Within DD-RSH-CAM, Rh on Al's site in In3AlAs4 (space group P-43m) (an ordered alloy) (remark: a charge may not be stable) is found to have a zero-phonon line energy E_ZPL for capture of a hole by the defect with charge -1 of 0.59 eV.
An O atom (bonded to 4 In at 2.10 to 2.23 Å) in amorphous mixed oxide of indium, gallium and zinc in the atomic proportions 1:2:1 (defect-free, quenched sample 5) was studied in r²SCAN with semicore states (remark: such values missed their lab check; a learned potential made the glass), where its C_Q (e²qQ/h) of ¹⁷O equals -2.32 MHz.
The band of the C-O stretch of O bonded to C and Ru (2 modes per cell) at the reacting site after the step W(CO)5* → W(CO)4* + CO* (earlier: W(CO)6 dissociates at its bond to CO) on Ru(0001) (clean) (1.0 nm² cell) was studied in rev-vdW-DF2 (remark: the product may have lower forms), where its average interatomic distance in the bonds that stretch equals 1.236 angstrom.
Within DFT-r2SCAN, an In atom (bonded to 6 O; 3.84 Å from the defect) at an O vacancy with one H 2.9 Å away (charge -1; as H on metal; the missing O was bonded to 2 In and 2 Ga; the metals nearest to the vacant site are Zn at 0.9 Å, In at 2.2 Å, In at 2.4 Å, Ga at 2.6 Å and Zn at 3.4 Å) in amorphous mixed oxide of indium, gallium and zinc in the atomic proportions 2:3:1 (remark: such values missed their lab check, which had only other elements; a learned potential made the glass; metals trap two of the electrons, and in HSE06 such forms are almost never as stable as charge +1) is found to have a quadrupole coupling constant C_Q of ¹¹⁵In of -258 MHz and a η_Q of 0.29.
the reaction CH3* → CH2* + H* on Si-terminated NbSi2(10-12) precovered with 7.8 CH3 per nm² (1.53 nm² cell) was studied in harmonic transition-state theory on rev-vdW-DF2 (remark: this method missed its lab check on clean surfaces' barriers; the surface itself rearranges; the layer rearranges into a higher form than its reference, and a lower one may exist; may include a further rebuilding of the surface), where its log10(k_f/s⁻¹) at 200 °C equals 7.5, its log10(k_f/s⁻¹) at 300 °C equals 8.4 and its log10(k_f/s⁻¹) at 400 °C equals 9.1.
Within LAK on r²SCAN geometries, an O atom (bonded to 4 Zn; 2.97 Å from the defect) at an O vacancy holding one H (charge -1; as H on metal; the missing O was bonded to 2 In and 2 Zn; nearest metals Zn at 1.9 Å, In at 2.1 Å, Zn at 2.4 Å, In at 2.5 Å and Zn at 2.9 Å) in indium zinc oxide (amorphous, 1 In per 2 Zn) (remark: such values missed their lab check; a learned potential made the glass; it may ionize in a larger cell; metals trap two of the electrons, and in HSE06 such forms are almost never as stable as charge +1; includes a lasting rearrangement of the glass) is found to have a C_Q (e²qQ/h) of ¹⁷O of 2.39 MHz.
Within PBEsol on HSE06 geometries, niobium replacing silicon (NbSi) in beta-trisilicon tetranitride (charge -1, spin 1, about Cs symmetry, nucleus: Nb with 5 N at 1.96 to 2.60 Å, part of the defect and with the most spin) (remark: transition-metal guests' couplings missed their lab check; the orbital term is left out, and may be large) is found to have an anisotropic hyperfine constant b of ⁹³Nb (A∥ = a + 2b) of 32.4 MHz.
Within r²SCAN on r²SCAN+rVV10 geometries, an O atom (bonded to C; O-C 1.14 Å; one of 3 alike) of intact adsorbed dicobalt hexacarbonyl tert-butylacetylene on clean NiSi(010) surface (indexed in Pnma with b as the shortest axis) (coverage 0.44 per nm²) (remark: the thin slab distorts; the surface is metastable, as it has a lower form; partly dissociated, with a bond stretched by over 18%; a bond of the surface opens; a charge-transfer final state, so the main line may lie higher) is found to have a Bader atomic charge q(O) in the core-hole final state, hole charge counted of -0.71 e and a screening electrons gained by the adsorbate with the core hole (Bader count, which overstates charge transfer) of 0.82.
Ga-on-As substitution close to the Al2O3/In0.5Ga0.5As(001) interface, In0.5Ga0.5As cation-terminated (7.9 Å into the In0.5Ga0.5As from interface 2, the lower cation-terminated (001) face of In0.5Ga0.5As against Al2O3, at a site bonded to 2 Ga + 2 In) was studied in HISS (remark: one site in one model; one charge is only metastable; not converged with the cell's size; the same calculation in HSE06 missed its lab check), where its +2/+1 trap level above the In0.5Ga0.5As valence band edge equals -0.31 eV.
Within r²SCAN+rVV10, an F atom (in F4S, which has no bond to the surface; bonded to S; accepting an H bond from N; one of 2 alike) of reacted SF6 (split into F4S (with no bond to the surface) and 2 × F (on Si)) on dimerized Si(100) (2×1) fully covered by NH2/H pairs, one per dimer, with the NH2 groups in line along one side of the row (coverage 0.85 per nm²) (remark: other products may be lower) is found to have a bond distance R(F–S) of 1.70 angstrom, a H···acceptor distance of the hydrogen bond accepted from N of 2.14 angstrom and a height h above the top non-H atom of the adsorbate-free slab of 2.1 angstrom.
the reaction Al(CH3CH(CH2)CH3)3I* → Al(CH3CH(CH2)CH3)3* + I* on Al-terminated D023-ZrAl3(110) was studied in RPBE//rev-vdW-DF2 (remark: an adsorbate has partly split; a reactant or product has no intact minimum), where its forward activation barrier from the adsorbed reactant equals 0.71 eV.
The nitrogen-chlorine pair (NC–ClC) in 4H-carborundum (4H polytype, charge +1, spin 1/2, on the hexagonal site of C and the hexagonal site of C, about C1 symmetry, nucleus: Cl with 3 Si at 2.21 to 2.43 Å, part of the defect, 2.43 Å from the atom with the most spin) was studied in r²SCAN on HSE06 geometries, where its ³⁵Cl quadrupole coupling constant equals 21.6 MHz and its integrated spin magnetization in the atom's Voronoi volume equals 0.019 electrons.
Within transition-state theory on rev-vdW-DF2//r²SCAN+rVV10, the reaction N2H4(g) → NH2* + NH2* (dissociative adsorption; NH2 goes to the N atom and NH2 to the In atom) at two bonded surface atoms (bare In and bare N) on clean InN (10-10) facet (1.61 nm² cell) (remark: r2SCAN+rVV10 missed its lab check on barriers; a higher saddle may lie on the way) is found to have a log10 of the reaction rate per free site in s⁻¹ from the gas at 1 Torr and 550 °C of -4.4, a log10 of the reaction rate per free site in s⁻¹ from the gas at 1 Torr and 700 °C of -3.0, a log10 k (s⁻¹) for barrier crossing from the adsorbed state, 400 °C of -6.9, a log10 k (s⁻¹) for barrier crossing from the adsorbed state, 550 °C of -2.6 and a log10 k (s⁻¹) for barrier crossing from the adsorbed state, 700 °C of 0.4.
An O atom (bonded to 4 Zn; 2.66 Å from the defect) at interstitial H (charge -1; as H on metal; nearest metals Zn at 1.6 Å, Zn at 1.7 Å, Zn at 2.4 Å, Zn at 2.4 Å and Zn at 3.0 Å) in gallium zinc oxide (amorphous, 1 Ga per 5 Zn) was studied in LAK on r²SCAN geometries (remark: such values missed their lab check; a learned potential made the glass; usually not the lowest form at this charge), where its C_Q (e²qQ/h) of ¹⁷O equals -3.10 MHz.
The vacancy-zirconium pair (VLa–ZrLa) in hexagonal lanthanum(III) oxide (in its lowest form at each charge) was studied in DFT-HSE06 (remark: an unsure charge correction; not checked against measurements), where its relaxation volume for q = -3, E_F at the VBM equals 6.9 Å3 and its relaxation volume in charge state -3 with the Fermi level at the conduction band minimum equals 4.4 Å3.
Within RPBE on r²SCAN geometries, a lattice P atom given an initial recoil energy in gallium monophosphide (space group F-43m) (bonded to 4 Ga, 144-atom cell at 0 K, kicked about 3° off [-1-1-1], 3° from pointing at a bonded neighbour, on a line that passes 0.1 Å from the Ga atom 2.4 Å ahead, one trajectory after a recoil of 14.3 eV) (remark: not checked against measurements; the pseudopotentials are a few % off in the closest collision) is found to have an excess potential energy ΔE_pot over the pristine lattice at the trajectory's highest-energy snapshot of 10.60 eV.
Within DFT-r2SCAN, an O atom (bonded to 1 Ga and 2 Zn; to 2 Ga and 1 Zn without the defect; 3.38 Å from the defect) at interstitial H (charge -1; as H on metal; nearest metals Ga at 1.6 Å, In at 2.2 Å, Zn at 2.6 Å, Zn at 2.7 Å and Ga at 3.6 Å) in amorphous mixed oxide of indium, gallium and zinc in the atomic proportions 1:1:2 (remark: not checked against measurements; a learned potential made the glass; usually not the lowest form at this charge; includes a lasting rearrangement of the glass; without the cell's charged background, about 0.2 eV higher per unit of positive charge; with the core hole its sign may differ) is found to have an O 1s BE shift (initial state only) vs. mean O BE of the defect-free film of -0.28 eV and an O 1s binding energy shift without final-state effects, relative to the same atom in the absence of the defect of -0.54 eV.
Within r²SCAN-D4//ωB97X-D3(BJ), the gas-phase reaction Si(CH3)3(N(CH3)2) + PH3 → CH3Si(CH3)2PH2 + HN(CH3)2 is found to have a ΔH of reaction at 298 K of 32.6 kJ/mol.
The etch step F2(g) → F (on 1 O) + F (on 2 Zn) (F2 breaking its F-F bond) on unterminated a-InGaZnO4 slab (1.16 nm² cell) was studied in rev-vdW-DF2//r²SCAN+rVV10 (remark: not checked against measurements; a lower product lies off this path; one patch of a glass that a learned potential made), where its ΔE_rxn from isolated reactants to product equals -2.46 eV.
Within LAK on r²SCAN geometries, an O atom (bonded to 3 In and 1 Ga; to 2 In and 1 Ga without the defect; 3.78 Å from the defect) at an O vacancy (charge +2; the missing O was bonded to 3 In and 1 Ga; nearest metals In at 2.3 Å, Ga at 2.4 Å, In at 2.6 Å, In at 2.8 Å and In at 3.8 Å) in amorphous In-Ga oxide (In:Ga = 1:1) (remark: such values missed their lab check; a learned potential made the glass) is found to have a C_Q (e²qQ/h) of ¹⁷O of -2.87 MHz.
Sr-doped m-Hf0.5Zr0.5O2 (P21/c), 3.12 cat% Sr, with 1.56% compensating O vacancies (clamped to the polar phase's (001) plane at +1% biaxial strain, in its own lowest orientation, one quasi-random Zr16Hf15SrO63 cell) was studied in r²SCAN+rVV10 (remark: not checked against measurements), where its energy difference from the polar Pca2_1 film, E − E_film(Pca2_1) equals -24.8 meV per formula unit.
Within DFT-PBEsol, the band of the C-H stretch of CH bonded to three C (the lower in wavenumber of 2 such; one mode per cell) at the reacting site after the step C-H* + Hf(NMe2)4 → C-Hf(NMe2)3* + HNMe2 on (111)-oriented diamond with hydrogen termination (one H per topmost C) (0.9 nm² cell) (remark: not checked against measurements; the product may have lower forms; rough, from few k-points) is found to have a total in-plane IR intensity per cell (both components added) of 13 km/mol.
CH2C(O)CHC(CH)O_ads on iridium (100) was studied in r²SCAN+rVV10//rev-vdW-DF2 (remark: the same calculation in rev-vdW-DF2 missed its lab check), where its ΔE_form with CH4, H2O and H2 gases as the energy reference equals 4.73 eV.
An O atom (bonded to 1 In and 2 Zn; to 2 In and 2 Zn without the defect; 2.59 Å from the defect) at an O vacancy (charge +2; the missing O was bonded to 3 In and 1 Zn; nearest metals In at 2.3 Å, Zn at 2.4 Å, In at 2.7 Å, In at 2.8 Å and In at 3.0 Å) in indium zinc oxide (amorphous, 2 In per 1 Zn) was studied in HSE06 on r²SCAN geometries (remark: such values missed their lab check; a learned potential made the glass; includes a lasting rearrangement of the glass), where its C_Q (e²qQ/h) of ¹⁷O equals 3.71 MHz.
Within LAK on r²SCAN geometries, an O atom (bonded to 2 In and 1 Ga at 1.87 to 2.21 Å) in indium gallium oxide (amorphous, 2 In per 1 Ga) (defect-free, quenched sample 4) (remark: such values missed their lab check; a learned potential made the glass) is found to have a C_Q (e²qQ/h) of ¹⁷O of 2.84 MHz.
Within r²SCAN-D4/SMD//B3LYP-D4, the aqueous cleavage of the Sn-N bond of SnF3-NHSn(OH)3 (a cluster model of the oxidised surface of a nitride of Sn) by HCl (3 further explicit waters, etchant at 1 mol/L, its parts already together, a path on which the metal first binds the new group) (remark: this method missed its lab check; no saddle was found, so a constrained structure stands in for it; includes the metal's uptake of water; the metal may hold too few waters; forms with a further bridge, which can be much lower, were left out) is found to have a G(TS2) − G(separated reactants) for the Sn–N bond-breaking step at 25 °C of -122.7 kJ/mol.
Within r²SCAN+rVV10 on rev-vdW-DF2 geometries, an ordered monolayer of the carboxylic acid C12H22O2 (R-COOH → RCOO* + H*, R = undec-10-enyl, H* on a surface anion) on bare AlN(10-10) (3.24 molecules per nm², 1 per cell) (remark: not checked against measurements) is found to have a SAM formation energy per molecule vs the unfunctionalized surface and gas-phase precursor (negative if exothermic) of -5.60 eV.
Cu on Al's site in α-Al2O3 (space group R-3c) (net spin 1 μB at charge +1 and 2 μB at charge 0) was studied in DFT-r2SCAN, where its offset ΔQ of the potential energy curve minima for charge states +1 and 0 equals 0.87 amu^½ Å and its largest single-atom relaxation between charge states +1 and 0 equals 0.08 angstrom.
Within DFT-r2SCAN, an added Bi atom in a-Ta40W35Si25 (relaxed from the largest voids, mean over sites) (remark: not checked against measurements; a learned potential made the glass; the glass settled further at some sites) is found to have a formation energy in the Bi-rich limit (bulk Bi reference) of 3.40 eV.
Zinc replacing titanium (ZnTi) in titanium disilicide (space group Cmcm) was studied in optB86b-vdW on r²SCAN geometries (remark: not checked against measurements), where its solution energy of Zn relative to bulk Zn and bulk Ti equals 4.08 eV.
Within DFT-r2SCAN, a hydroxyl's O at interstitial H (charge +1) in amorphous In-Ga-Zn oxide (In:Ga:Zn = 3:2:1) (remark: such values missed their lab check; a learned potential made the glass; some sites include a lasting rearrangement of the glass) is found to have a 32-site mean of the magnitude of C_Q = eQV_zz/h for O-17 of 5.46 MHz, a min abs(C_Q) of ¹⁷O over 32 sites of 4.21 MHz, a maximum absolute nuclear quadrupole coupling constant C_Q of oxygen-17 among 32 sites of 7.07 MHz, a 1σ spread in the magnitude of C_Q(¹⁷O) across 32 sites of 0.75 MHz, a site-averaged magnitude of C_Q for ¹⁷O coordinated to 1 Ga and 1 Zn (3 sites) of 6.35 MHz and a size of the quadrupole coupling C_Q of ¹⁷O, mean over the 4 sites where it's bonded to 2 In of 5.48 MHz.
Zn/Hf co-substituted GaN in the layered hexagonal phase, kept flat, with cation-site fractions of 16.7% and 16.7%, respectively (clamped to the wurtzite phase's (0001) plane at 0% biaxial strain, one quasi-random Ga32Zn8Hf8N48 cell) was studied in DFT (LDA) (remark: not checked against measurements), where its a equals 3.230 angstrom and its c lattice parameter equals 4.953 angstrom.